{"formula": "bare RuAl(110)", "case": "surface Ru atom (bonded to 6 Al and 4 Ru, and to O and C of the adsorbate; 0.1 Å above the adsorbate-free surface's top heavy atom; one of 2 alike) beside intact adsorbed CoCp(CO)2, coverage 1.00 per nm²", "xc": "r2SCAN+rVV10", "minimum Ru–Al bond length [Å]": 2.56, "longest Ru-Al bond distance [Å]": 2.64, "smallest bonded Ru–Ru distance [Å]": 2.93, "largest bond length d(Ru–Ru) [Å]": 3.06, "surface–adsorbate Ru–O bond length [Å]": 2.25, "surface–adsorbate Ru–C bond length [Å]": 2.27}